Simulation summary

tetragonal TaNi2Al3 (P4/mmm) / PET-OMat-S (machine-learned potential) / arithmetic mean of the Voigt and Reuss shear moduli: 75.19 GPa / polycrystalline Young's modulus (Hill): 194.8 GPa / C11: 245.2 GPa / C12: 95.45 GPa / C13: 138.9 GPa / C33: 192.7 GPa
Sr2AuZn2Sb3 (P63/mmc), at 0.5 GPa / DFT (PBEsol) / arithmetic mean of the Voigt and Reuss shear moduli: 18.86 GPa / polycrystalline Young's modulus (Hill): 50.59 GPa / C11: 106.4 GPa / C12: 50.63 GPa / C13: 29.56 GPa / C33: 66.74 GPa
tetragonal Ti4Ru5Al (P4/mmm) / PET-OMat-S (machine-learned potential) / arithmetic mean of the Voigt and Reuss shear moduli: 104.5 GPa / polycrystalline Young's modulus (Hill): 267.6 GPa / C11: 383.3 GPa / C12: 114.8 GPa / C13: 111.5 GPa / C33: 385.7 GPa
CeIrCoSi2 (I-4m2) / MACE-MPA-0 (machine-learned potential) / arithmetic mean of the Voigt and Reuss shear moduli: 76.19 GPa / polycrystalline Young's modulus (Hill): 194.2 GPa / C11: 226.1 GPa / C12: 91.67 GPa / C13: 104.3 GPa / C33: 240.8 GPa
rhombohedral MnGe3Te4 (R-3m) / MACE-MPA-0 (machine-learned potential) / arithmetic mean of the Voigt and Reuss shear moduli: 26.92 GPa / polycrystalline Young's modulus (Hill): 68.31 GPa / C11: 81.01 GPa / C12: 26.18 GPa / C13: 38.49 GPa / C33: 74.87 GPa
trigonal Ca2CdO3 (P-3m1) / DFT-LDA / arithmetic mean of the Voigt and Reuss shear moduli: 76.69 GPa / polycrystalline Young's modulus (Hill): 195.9 GPa / C11: 255.6 GPa / C12: 96.29 GPa / C13: 96.45 GPa
orthorhombic Mo2IrCo5 (Amm2) / PET-OMat-S (machine-learned potential) / arithmetic mean of the Voigt and Reuss shear moduli: 123.8 GPa / polycrystalline Young's modulus (Hill): 317.4 GPa / Poisson's ratio (Voigt–Reuss–Hill average): 0.282 / longitudinal sound speed in the polycrystalline material: 5.919 km/s / v_t (polycrystal): 3.262 km/s / Θ_D (elastic): 471.4 K
tetragonal La2Ni4AlSi3 (P-4m2) / MACE-MPA-0 (machine-learned potential) / arithmetic mean of the Voigt and Reuss shear moduli: 49.14 GPa / polycrystalline Young's modulus (Hill): 126.6 GPa / C11: 176.9 GPa / C12: 45.65 GPa / C13: 75.99 GPa / C33: 148.5 GPa
monoclinic C4H6Se4 (P2_1/c) / rVV10 (remark: doubtful: the cells may differ in a second way, such as a distortion that only some of them made, so their differences needn't come from the stated change) / arithmetic mean of the Voigt and Reuss shear moduli: 8.00 GPa / polycrystalline Young's modulus (Hill): 21.02 GPa
tetragonal Rb5RhSO2 (P4/mmm) / SevenNet-l3i5+D3(BJ) (machine-learned potential) / arithmetic mean of the Voigt and Reuss shear moduli: 8.76 GPa / polycrystalline Young's modulus (Hill): 23.51 GPa / C11: 43.38 GPa / C12: 8.48 GPa / C13: 15.22 GPa / C33: 65.97 GPa
CdCN2 (I-42d) / PET-OMAD-S (machine-learned potential) / arithmetic mean of the Voigt and Reuss shear moduli: 11.03 GPa / polycrystalline Young's modulus (Hill): 30.84 GPa / C11: 49.32 GPa / C12: 37.43 GPa / C13: 63.57 GPa / C33: 149.9 GPa
TiB12 (Fm-3m) / PET-OMat-S (machine-learned potential) / arithmetic mean of the Voigt and Reuss shear moduli: 185.5 GPa / polycrystalline Young's modulus (Hill): 431.2 GPa / C11: 367.6 GPa / C12: 135.5 GPa / C44: 254.0 GPa / Poisson's ratio (Voigt–Reuss–Hill average): 0.162